First-principles data

Calculations on Mo(110) with adsorbed SiH2(CH3)2 with optB88-vdW//rev-vdW-DF2 (remark: the same calculation in rev-vdW-DF2 missed its lab check on binding energies; some starts fell apart, so it may be short-lived) yield a G_ads (harmonic), 10 Pa, 200 °C of -0.78 eV, a G_ads (harmonic), 10 Pa, 300 °C of -0.53 eV and a G_ads (harmonic), 10 Pa, 400 °C of -0.27 eV.

With r2SCAN+rVV10, we obtain for orthorhombic Pca2₁ HfO2 ((011) thin film, 0% epitaxial strain, lowest unconstrained path found for ferroelectric switching of 32 f.u.) (remark: not checked against measurements) an energy barrier for polarization reversal of 56.4 meV per formula unit.

With r2SCAN-D4/SMD//B3LYP-D4 with no outer waters, we obtain for the aqueous conversion of [ZrF3(H2O)5]⁺ (distorted square antiprismatic, singlet) to [ZrF3(H2O)3]⁺ (octahedral, singlet) (balanced with H2O(l)) (remark: not checked against measurements) a change in standard Gibbs free energy at 25 °C of -6.5 kJ/mol.

With r2SCAN+rVV10, we obtain for wurtzite ZnO co-doped with Na (16.7% of cation sites) and Al (16.7% of cation sites) (zero pressure, one Zn32Na8Al8O48 SQS) (remark: this method missed its lab check) an ordinary component of the high-frequency dielectric tensor, E ⊥ c of 3.72 and an electronic contribution-only relative permittivity ε∞,33, 3 ∥ c of 3.81.

With HSE06, we obtain for a nitrogen–gallium divacancy in GaN (charge +3, spin 3/2, about Cs symmetry, nucleus: Ga with 4 N at 1.94 to 1.95 Å, 3.51 Å from the atom with the most spin, mean of 2 alike) (remark: a state with opposed spins is lower; the ground state is unsure) a Voronoi spin population of the atom of -0.002 electrons, a s-projected spin magnetization within the atom's PAW sphere of -0.001 electrons and a PAW-sphere p spin population of the atom of -0.001 electrons.

With transition-state theory on optB88-vdW//r2SCAN+rVV10, we obtain for the reaction [C2H3O2]* + Ru(EtCp)2 → EtCp* + [C2H3O2]Ru(EtCp)* (Ru(EtCp)2 = bis(ethylcyclopentadienyl)ruthenium) at a full inhibitor layer of acetic acid (bound by AcOH → C2H3O2* + ½ H2; 7.6 per nm²), less one molecule per cell, on clean Ru(0001) (surface cell area 1.57 nm², p = 10 Pa) (remark: not checked against measurements; from a constrained structure, not a true saddle; with estimated vibrations) a log10 of the rate constant from the adsorbed state in s⁻¹ at 250 °C of -30.4.

With r2SCAN, we obtain for an In atom (bonded to 5 O; to 4 O without the defect; 3.84 Å from the defect) at an O vacancy holding two H (charge 0; as two H on metals; the missing O was bonded to 3 In and 1 Zn; nearest metals Zn at 1.9 Å, In at 2.2 Å, In at 2.2 Å, In at 2.3 Å and Zn at 3.0 Å) in amorphous-phase InGaZnO4 (remark: not checked against measurements; a learned potential made the glass; with the core hole its sign may differ) an In 1s binding energy shift in the initial-state approximation, relative to the In mean in the pristine film of 0.51 eV and an initial-state indium 1s core-electron binding energy minus that of the same atom without the defect of 0.01 eV.

Calculations on HfO2 in the tetragonal P42/nmc phase with 6.25% aluminum and 6.25% tantalum substitution on the cation sublattice (epitaxially strained to the (001) plane of the polar phase at 0% biaxial strain, in its own lowest-energy orientation, single Hf28Al2Ta2O64 SQS) with PBEsol (remark: not checked against measurements; the tetragonal cell is distorted, and is tetragonal only on average) yield a shortest axis of the pseudocubic unit cell of 4.981 angstrom, a length of the middle pseudocubic axis of 5.087 angstrom and a largest pseudocubic lattice parameter of 5.230 angstrom.

Calculations on Os on Al's site at the coherent twin boundary on (111) in Al [Fm-3m] with r2SCAN (VASP) (remark: this method missed its lab check; the reference site may not be converged) yield a change in fault energy per 1% of sites, estimated for a dilute random solid solution of 9.7 mJ/m².

With DD-PBE0 on r2SCAN geometries, we obtain for an extra gallium atom in CH2-bridged organosilicate glass (SiCOH) with a CH2 bridge fraction of 0.25 (q = +2 e, Fermi level in mid-gap, arithmetic mean over the global-minimum sites of the cells) (remark: not checked against measurements; the glass is a bond-switching model) a solution energy referenced to the isolated Ga atom of 1.88 eV.

With ωB97X-D3(BJ), we obtain for the transition state of the gas-phase oxygen transfer MoO2I2 + CO → MoOI2 + CO2 (singlet path) an absolute value of the imaginary frequency of 573 cm-1, a Mo–C bond length (additional bond between the reactants) of 2.06 angstrom, a Mo–C Mayer BO (additional inter-reactant bond) of 0.68 and a q_Hirshfeld (first reactant fragment) of -0.02 e.

With ωB97M-V//r2SCAN+rVV10, we obtain for the reaction N-H* + HfCl4 → N-HfCl3* + HCl at a full inhibitor layer of benzoic acid (bound by PhCOOH + NH2* → C7H5O2* + NH3; 4.3 per nm²), less one molecule per cell, on a-Si3N4 with an areal density of 4.3 per nm² for NH2 and 4.3 per nm² for NH (1.16 nm² periodic slab model) (remark: not checked against measurements; its edge-sharing tetrahedra may be unusually reactive; one patch of a glass that a learned potential made; the slab has a lower form) an ETS − E(separated reactants) of 0.87 eV, a reaction barrier from the adsorbed state of 1.60 eV, an inhibitor-induced shift in transition-state energy (inhibited minus uninhibited surface, each at its best site) of 2.20 eV, an energy of the adsorbed products relative to the separated reactants of 0.70 eV and a reaction energy including product desorption, relative to the separated reactants of 0.34 eV.

With rev-vdW-DF2, we obtain for the elementary step CH3C* → CH3* + C* on the Si termination of C49-TiSi2(021) in the a < c < b cell setting a TS bond distance of the cleaving C–C bond of 2.10 angstrom, a TS imaginary mode frequency with a frozen slab (absolute value) of 486 cm-1, a q_ads(TS), net Bader charge of -2.16 e and a change in forward activation energy on including zero-point energy of -0.08 eV.

Calculations on randomly distributed substitutional Ni on Si sites in NiSi [Pnma] (3.1 defects per 100 lattice sites, i.e. 6% of the Si sublattice, static lattice, directionally averaged) with LDA + Kubo-Greenwood on PBEsol geometries (remark: not checked against measurements; a cell changed shape, which a film might not allow) yield an electrical resistivity in the T → 0 limit of 32.4 uOhm cm and a residual resistivity per unit defect concentration of 10 μΩ cm per % of sites.

With r2SCAN on r2SCAN+rVV10 geometries, we obtain for the reaction Zn-O + H2O → Zn-OH + H-O of one molecule with one Zn-O bond in vitreous Zn2SiO4 (one typical site: 1.9 Å bond, attacked Zn with 4 O neighbors, leaving O with 1 Si and 2 Zn neighbors, angles to the bond 113° and 119°) (remark: barely checked against measurements; a learned potential made the glass; other bonds change too; probably about 0.2 eV too low, to judge by coupled cluster on molecules; the search is unsure in glasses with a metal; includes the molecule's move from another atom, where it may react more easily; the attacked bond doesn't fully break; a higher saddle may lie on the way) a reaction barrier measured from the molecule's most stable state beside the bond of 1.25 eV.

Calculations on a Ga atom (neighbours O at 1.77, 1.85, 1.87 and 1.89 Å; nearest metal Zn at 2.78 Å; 3.78 Å from the defect) at interstitial H (charge +1; as a hydroxyl; nearest metals In at 2.4 Å, In at 2.6 Å, Ga at 2.6 Å, Ga at 2.6 Å and Zn at 2.7 Å) in amorphous In-Ga-Zn oxide (In:Ga:Zn = 3:2:1) with HSE06 on r2SCAN geometries (remark: such values missed their lab check; a learned potential made the glass) yield a ⁷¹Ga QCC (C_Q) of -30.1 MHz and an EFG asymmetry parameter η of 0.23.

With r2SCAN with semicore states, we obtain for a Ga atom (bonded to 4 O at 1.82 to 1.88 Å) (the higher in coupling of 2 such) in a-InGaZnO (In:Ga:Zn = 5:1:3) (defect-free quenched configuration #1) (remark: such values missed their lab check; a learned potential made the glass) a ⁷¹Ga QCC (C_Q) of 14.5 MHz.

Calculations on one N2 molecule in reduced-density amorphous SiO2 (closest guest–host pair N···O at 2.84 Å, in one cell's bottleneck, bounded by a ring of 8 Si plus 8 O and centred 2.76 Å from the nearest atom of the glass without the guest) with r2SCAN+rVV10 (remark: the glass is a bond-switching model; one of the path's saddles is unconfirmed, so the barrier may be too low; the top is approximate, as no saddle converged) yield a hopping distance for the barrier crossing of 4.8 angstrom, a max. net displacement of a matrix atom in the diffusion jump of 0.0 angstrom, an energy barrier for that single jump from its higher-energy side at coarser settings of 0.20 eV and an energy barrier for that single jump from its lower-energy side at coarser settings of 0.20 eV.

Calculations on Al(CH3CH(CH2)CH3)2I adsorbed on Al-terminated θ-CuAl2(001) with RPBE//rev-vdW-DF2 (remark: the same calculation in rev-vdW-DF2 missed its lab check) yield an adsorption energy E_ads (negative = bound) of -0.23 eV and a formation energy referenced to solid Al and gas-phase CH4, HI and H2 of 5.11 eV.

Calculations on a P4mm PbZr0.5Ti0.5O3(001) slab between two SrO-terminated SrIrO3(001) electrodes held at the same potential (17 cation planes thick, ending in (Zr,Ti)O2, ordered alloy, cubic perovskite SrIrO3 strained to fit the film, abrupt single-domain model) with TASK on r2SCAN+rVV10 geometries (remark: the same calculation in HSE06 missed its lab check; sensitive to spin; a band edge is near the Fermi level in r2SCAN+rVV10, so carriers may spill into the film) yield a conduction-band offset from the electrode Fermi level (P away from the interface) of 2.79 eV, a φBn at the interface where P points from the film into the electrode of 0.36 eV, a p-type Schottky barrier with polarisation pointing away from the interface of 0.66 eV and a hole barrier height for polarization directed toward the interface of 3.08 eV.

Calculations on the tetragonal polymorph of Hf0.5Zr0.5O2 (P42/nmc) with titanium replacing 6.25% of the host cations (epitaxially strained to the (111) plane of the polar phase at +1% biaxial strain, in its own lowest-energy orientation, single Hf15Zr15Ti2O64 SQS) with r2SCAN+rVV10 yield an effective coordination number (ECN) of Ti of 4.9, a mean Ti bond length of 1.929 angstrom, an effective coordination number (ECN) of Hf of 6.1, a mean Hf bond length of 2.108 angstrom, an effective coordination number (ECN) of Zr of 6.7 and a mean Zr bond length of 2.151 angstrom.

Calculations on an ordered monolayer of the thiol C6H6S (R-SH → RS* + ½ H2, R = phenyl) on clean Ag(111) (3.97 × 10¹⁴ molecules/cm², 2 per cell) with r2SCAN+rVV10 on rev-vdW-DF2 geometries (remark: not checked against measurements) yield a work function of the bare surface of 4.55 eV.

Calculations on randomly distributed substitutional Cu on Ru sites in RuAl [Pm-3m] (2.8 defects per 100 lattice sites, i.e. 6% of the Ru sublattice, static lattice, directionally averaged) with r2SCAN + Kubo-Greenwood on PBEsol geometries (remark: not checked against measurements) yield an electrical resistivity in the T → 0 limit of 11.7 uOhm cm and a residual resistivity per unit defect concentration of 4.1 μΩ cm per % of sites.

With r2SCAN-D4//ωB97X-D3(BJ), we obtain for the reaction SbOCl2(g) + e⁻ → SbCl2(g) + O⁻(g) (remark: not checked against measurements) a reaction threshold energy from thermochemistry at 0 K of 1.65 eV.

Calculations on Cl/CoSi2(111) (adatom, Si-terminated surface, preadsorbed O at 10.8 nm⁻²) (periodic surface cell of 1.12 square nanometres) with rev-vdW-DF2 (remark: this method missed its lab check on clean surfaces; the surface itself rearranges; the layer rearranges into a lower form than its reference; the layer has a lower arrangement that the search missed; may include a further rebuilding of the surface) yield an adsorption energy E_ads (negative = bound) of -3.81 eV and a ΔΔE_ads vs. clean surface (positive = weaker binding) of -0.59 eV.

With r2SCAN+rVV10//PBE0-D3(BJ), we obtain for the gas-phase reaction Al(CH3CH(CH2)CH3)2Cl → AlCl + CH3CH(CH3)CH2CH2CH(CH3)CH3 (remark: not checked against measurements) a molar reaction enthalpy at 298 K of 112.7 kJ/mol.

Calculations on an MFM capacitor at 0 V (ferroelectric: tetragonal P4mm PbTiO3 (001), both electrodes: Pt (001)) (17 cation planes thick, ending in PbO, fcc Pt strained to fit the film, abrupt single-domain model) with r2SCAN+rVV10 (remark: not checked against measurements) yield an out-of-plane internal field E_int in the film (positive if parallel to the polarization) of -1.2 MV/cm.

With PBEsol on rescaled r2SCAN geometries, we obtain for interstitial F in CoAl [Pm-3m] (under 1 bar of F2, if no compound forms) (remark: not checked against measurements; run without spin, though r2SCAN would give the crystal moments) a base-10 logarithm of the solid solubility of fluorine at 100 °C in atoms per matrix atom of -21.5, a base-10 logarithm of the solid solubility of fluorine at 400 °C in atoms per matrix atom of -13.6 and a base-10 logarithm of the solid solubility of fluorine at 800 °C in atoms per matrix atom of -9.8.

With PBE0-D3(BJ)//ωB97X-D3(BJ), we obtain for the gas-phase dissociative ionization e⁻ + TiCl(OH)2 → Ti(OH)2 + Cl⁺ + 2 e⁻ (remark: not checked against measurements) a reaction threshold energy from thermochemistry at 0 K of 17.79 eV.

With r2SCAN, we obtain for Ti-substituted Pca2₁ HfO2, 6.25% of cation sites (ε = -1% (biaxial), (111) film, Hf30Ti2O64 SQS supercell, uniform P reversal, oxygen moving across the cation planes via a Pbcm structure) (remark: the same calculation in r2SCAN+rVV10 missed its lab check; real films switch at far lower fields) an intrinsic coercive field from the maximum slope of the switching path, forward of 17.6 MV/cm and an Ec (intrinsic, max. path slope, backward) of 17.5 MV/cm.

With PBEsol ΔSCF on r2SCAN+rVV10 geometries, we obtain for an O atom (bonded to C, and to Ir of the surface) of intact adsorbed acetone on Ir(111)-(2×2) with 0.25 ML of O in fcc sites (adsorption density 0.98 nm⁻²) (remark: not checked against measurements) a core-level O 1s binding-energy shift (relative to O bonded to C in gaseous acetone, after adding the adsorbate-free surface's work function) of -0.14 eV.

With r2SCAN + T-matrix and Boltzmann transport, we obtain for substitutional tantalum on the aluminum site in AlN (neutral defect with 2 unpaired electrons, concentration 1 × 10²⁰ cm⁻³) (remark: this method missed its lab check; leaves out scattering by the defect's spin or reorientation) an average mass-only phonon-defect scattering rate at 2 THz of 6.8 ns⁻¹, an average mass-only phonon-defect scattering rate at 3 THz of 110 ns⁻¹, an average mass-only phonon-defect scattering rate at 4 THz of 560 ns⁻¹, an average mass-only phonon-defect scattering rate at 6 THz of 90 ns⁻¹, an average mass-only phonon-defect scattering rate at 8 THz of 56 ns⁻¹ and an average mass-only phonon-defect scattering rate at 12 THz of 76 ns⁻¹.